DFT results

C12H10CuN12 (space group P-1); r2SCAN+rVV10; avg. Bader charge (Cu) 1.21 e; avg. Bader charge (C) 1.06 e; avg. Bader charge (N) -1.37 e; avg. Bader charge (H) 0.26 e
PdNi3Mg4 (space group R-3m); DFT-r2SCAN; avg. Bader charge (Mg) 1.57 e; avg. Bader charge (Ni) -1.45 e; avg. Bader charge (Pd) -1.91 e
gadolinium aluminum garnet (Al5Gd3O12); DFT-r2SCAN; avg. Bader charge (Gd) 2.17 e; avg. Bader charge (Al) 2.57 e; avg. Bader charge (O) -1.61 e
UNaRbBr6 (space group P-31c); r2SCAN+U; avg. Bader charge (Rb) 0.88 e; avg. Bader charge (Na) 0.88 e; avg. Bader charge (U) 2.28 e; avg. Bader charge (Br) -0.67 e
NbP4O12 (space group C2/c); DFT-r2SCAN; avg. Bader charge (Nb) 2.69 e; avg. Bader charge (P) 3.89 e; avg. Bader charge (O) -1.52 e
In6Pd6Sr (space group Immm); DFT-r2SCAN; avg. Bader charge (Sr) 1.34 e; avg. Bader charge (Pd) -0.58 e; avg. Bader charge (In) 0.36 e
Sn5InSe6 (space group C2/m); r2SCAN+rVV10; avg. Bader charge (In) 0.83 e; avg. Bader charge (Sn) 0.92 e; avg. Bader charge (Se) -0.90 e
SnGa2K2 (space group I4/mmm); DFT-r2SCAN; avg. Bader charge (K) 0.71 e; avg. Bader charge (Ga) -0.27 e; avg. Bader charge (Sn) -0.87 e
C16H26Co2O4P2 (space group P-1); r2SCAN+rVV10; avg. Bader charge (Co) 0.56 e; avg. Bader charge (H) 0.05 e; avg. Bader charge (C) -0.08 e; avg. Bader charge (P) 1.92 e; avg. Bader charge (O) -1.24 e
GaCsSb2 (space group C2/c); r2SCAN+rVV10; avg. Bader charge (Cs) 0.73 e; avg. Bader charge (Ga) 0.21 e; avg. Bader charge (Sb) -0.47 e
antiperovskite PdNi3N; DFT-r2SCAN; avg. Bader charge (Ni) 0.53 e; avg. Bader charge (Pd) -0.38 e; avg. Bader charge (N) -1.22 e
HfSc3Rb3Se8 (space group R-3m); r2SCAN+rVV10; avg. Bader charge (Rb) 0.80 e; avg. Bader charge (Sc) 1.82 e; avg. Bader charge (Hf) 2.13 e; avg. Bader charge (Se) -1.25 e
β-FeBiO3 (space group Pnma); r2SCAN+U; avg. Bader charge (Bi) 1.97 e; avg. Bader charge (Fe) 1.90 e; avg. Bader charge (O) -1.29 e
C18H36N8O8S2 (space group P-1); r2SCAN+rVV10; avg. Bader charge (C) 0.67 e; avg. Bader charge (H) 0.25 e; avg. Bader charge (O) -1.27 e; avg. Bader charge (N) -1.34 e; avg. Bader charge (S) -0.04 e
CuMgF6 (space group P312); DFT-r2SCAN; avg. Bader charge (Cu) 1.87 e; avg. Bader charge (Mg) 1.81 e; avg. Bader charge (F) -0.61 e
Bi2YBa2 (space group Ibam); r2SCAN+rVV10; avg. Bader charge (Ba) 1.24 e; avg. Bader charge (Y) 1.32 e; avg. Bader charge (Bi) -1.90 e
Rb3CaCe3Se8 (space group R-3m); r2SCAN+rVV10; avg. Bader charge (Rb) 0.80 e; avg. Bader charge (Ca) 1.49 e; avg. Bader charge (Ce) 1.87 e; avg. Bader charge (Se) -1.19 e
CrCuBaS3 (space group P21/m); DFT-r2SCAN; avg. Bader charge (Ba) 1.46 e; avg. Bader charge (Cu) 0.43 e; avg. Bader charge (Cr) 1.41 e; avg. Bader charge (S) -1.10 e
Pd3RhTi4 (space group P4/mmm); DFT-r2SCAN; avg. Bader charge (Ti) 1.30 e; avg. Bader charge (Rh) -1.45 e; avg. Bader charge (Pd) -1.25 e
IrNa2TeO6 (space group R3); DFT-r2SCAN; avg. Bader charge (Na) 0.89 e; avg. Bader charge (Ir) 1.80 e; avg. Bader charge (Te) 3.26 e; avg. Bader charge (O) -1.14 e
K2RuONI5 (space group Pnma); r2SCAN+rVV10; avg. Bader charge (K) 0.85 e; avg. Bader charge (Ru) 0.83 e; avg. Bader charge (O) -0.40 e; avg. Bader charge (N) 0.17 e; avg. Bader charge (I) -0.46 e
GaVHf (space group I4/mmm); DFT-r2SCAN; avg. Bader charge (Hf) 1.31 e; avg. Bader charge (V) 0.39 e; avg. Bader charge (Ga) -1.70 e
RuB (space group Immm); DFT-r2SCAN; avg. Bader charge (Ru) 0.09 e; avg. Bader charge (B) -0.09 e
ZnPd2Hf3 (space group P4mm); DFT-r2SCAN; avg. Bader charge (Hf) 1.03 e; avg. Bader charge (Pd) -1.28 e; avg. Bader charge (Zn) -0.34 e